Simulation summary

We ran HSE06 on r²SCAN geometries on interstitial W (W_i) diffusion in ditantalum carbide (Ta2C) in P-3m1 (remark: not checked against measurements; a hybrid on so coarse a k-mesh is unreliable in a metal) and found that its activation energy for migration within the (001) plane is 3.12 eV. When single Sn atom on freestanding pristine monolayer GaSe is calculated with r²SCAN+rVV10 (remark: this method missed its lab check; may not be converged), the energy at the top of the pass-through barrier, relative to the atom far from the sheet is 0.52 eV and the energy at the through-sheet saddle point with respect to bulk tin is 3.91 eV.